{"compound": "TiHfS2Se2", "system": "atomically thin sheet, uniaxial ε = +0.8% along the shortest lattice translation", "method": "r2SCAN meta-GGA", "electron affinity [eV]": 5.44}
{"compound": "WSSe", "system": "atomically thin sheet", "method": "DFT (PBEsol)", "remark": "doubtful", "electron affinity [eV]": 3.29}
{"compound": "Ti2S3Se", "system": "sheet, -1% uniaxial strain along a shortest lattice vector", "method": "DFT (PBE)", "remark": "doubtful", "electron affinity [eV]": 5.89}
{"compound": "SnGeSb4Se8", "system": "atomically thin sheet", "method": "HSE03", "electron affinity [eV]": 4.74}
{"compound": "boron nitride", "system": "atomically thin sheet, biaxial in-plane strain ε = +1.5%", "method": "HSE06 hybrid DFT", "electron affinity [eV]": 1.01}
{"compound": "ZnCaCl4", "system": "atomically thin sheet, using the CaCdCl4 cell parameters", "method": "HSE06@PBE", "electron affinity [eV]": 3.66}
{"compound": "cadmium dibromide", "system": "atomically thin sheet, biaxial in-plane strain ε = +1.5%", "method": "DFT (PBEsol)", "electron affinity [eV]": 3.97}
{"compound": "GeBi2Te4", "system": "sheet", "method": "rev-vdW-DF2", "remark": "doubtful", "electron affinity [eV]": 4.52}
{"compound": "MoWTe4", "system": "atomically thin sheet, +1.5% in-plane uniaxial strain perpendicular to the shortest lattice vector, other dimensions fixed", "method": "DFT (PBEsol)", "electron affinity [eV]": 3.75}
{"compound": "GeSnS2Se2", "system": "sheet", "method": "HSE06 hybrid DFT", "electron affinity [eV]": 5.34}
{"compound": "PtTiS2Se2", "system": "atomically thin sheet", "method": "DFT (PBEsol)", "electron affinity [eV]": 5.13}
{"compound": "cobaltous chloride", "system": "atomically thin sheet", "method": "HSE06 hybrid DFT", "electron affinity [eV]": 3.93}
{"compound": "NiClI", "system": "sheet", "method": "LDA+U", "remark": "doubtful", "electron affinity [eV]": 4.45}
{"compound": "MoSeTe", "system": "atomically thin sheet, biaxial in-plane strain ε = +2.4%", "method": "r2SCAN meta-GGA", "electron affinity [eV]": 4.28}
{"compound": "Cr2I2ClBr3", "system": "atomically thin sheet, biaxial in-plane strain ε = +0.5%", "method": "r2SCAN meta-GGA", "remark": "doubtful", "electron affinity [eV]": 5.05}
{"compound": "InSbSeTe2", "system": "atomically thin sheet, using the BiSbSeTe2 cell parameters", "method": "r2SCAN meta-GGA", "remark": "doubtful", "electron affinity [eV]": 4.36}
{"compound": "PbPS3", "system": "atomically thin sheet, biaxial in-plane strain ε = +4%", "method": "LAK", "electron affinity [eV]": 4.37}
{"compound": "hafnium(IV) sulfide", "system": "atomically thin sheet, using the PtS2 cell parameters", "method": "DFT (PBE)", "electron affinity [eV]": 5.19}
{"compound": "Sn2GeZnO4", "system": "atomically thin sheet", "method": "revPBE", "remark": "doubtful", "electron affinity [eV]": 2.21}
{"compound": "Ge4Te3S", "system": "sheet, +1.6% biaxial strain in its plane", "method": "DFT (PBE)", "electron affinity [eV]": 3.51}
{"compound": "WS2", "system": "sheet, +2% biaxial strain in its plane", "method": "DFT (PBEsol)", "electron affinity [eV]": 4.17}
{"compound": "Mo2SeS3", "system": "atomically thin sheet, biaxial in-plane strain ε = +1.6%", "method": "HSE06@PBE", "electron affinity [eV]": 4.02}
{"compound": "SnHfS4", "system": "atomically thin sheet", "method": "r2SCAN meta-GGA", "electron affinity [eV]": 6.27}
{"compound": "copper aluminium ditelluride", "system": "atomically thin sheet, uniaxially strained in-plane by +3%, normal to a shortest lattice vector", "method": "PW91", "electron affinity [eV]": 3.92}
{"compound": "zirconium disulphide", "system": "atomically thin sheet, using the ZrSe2 cell parameters", "method": "DFT-LDA", "electron affinity [eV]": 5.41}
{"compound": "Mo3Se5Te", "system": "atomically thin sheet", "method": "DFT (PBEsol)", "remark": "doubtful", "electron affinity [eV]": 3.62}
{"compound": "W2S3Se", "system": "sheet, +4% biaxial strain in its plane", "method": "PBE0@PBE", "remark": "doubtful", "electron affinity [eV]": 4.09}
{"compound": "diarsenic triselenide", "system": "atomically thin sheet", "method": "HSE06@PBE", "electron affinity [eV]": 4.12}
{"compound": "Sn3S4Se2", "system": "atomically thin sheet", "method": "DFT (PBEsol)", "electron affinity [eV]": 5.21}
{"compound": "Sn3PbO4", "system": "atomically thin sheet", "method": "vdW-DF-cx", "remark": "doubtful", "electron affinity [eV]": 2.51}
{"compound": "In4TeSeS2", "system": "sheet, -1% uniaxial strain in its plane, at right angles to a shortest lattice vector", "method": "DFT (PBE)", "remark": "doubtful", "electron affinity [eV]": 4.54}
{"compound": "Zn2PCl", "system": "atomically thin sheet", "method": "DFT (PBEsol)", "remark": "doubtful", "electron affinity [eV]": 4.15}